First-principles data

monoclinic HfO2 (space group P21/c), Mo_i, charge -1, spin 1/2, about C1 symmetry, nucleus: Mo with 5 O at 2.12 to 2.36 Å and 3 Hf at 2.53 to 2.82 Å, part of the defect and with the most spin; r2SCAN on HSE06 geometries (remark: transition-metal guests' couplings missed their lab check; the orbital term is left out, and may be large); isotropic ⁹⁵Mo hyperfine coupling a: 76.2 MHz; axial ⁹⁵Mo hyperfine coupling b (A∥ = a + 2b): 21.9 MHz